| Crystal | Case | Method | Remark | ¹⁷O quadrupole coupling C_Q (eQV_zz/h) [MHz] |
|---|---|---|---|---|
| a-InGaZnO4 (cooling rate 3 K/ps) | O atom (bonded to 1 In and 2 Zn; 3.72 Å from the defect) at interstitial H (charge -1; as a hydroxyl; nearest metals Zn at 2.2 Å, In at 2.6 Å, Ga at 2.6 Å, In at 2.7 Å and In at 2.8 Å) | LAK on r2SCAN geometries | such values missed their lab check; a learned potential made the glass; metals trap two of the electrons, and in HSE06 such forms are almost never as stable as charge +1; includes a lasting rearrangement of the glass | -4.36 |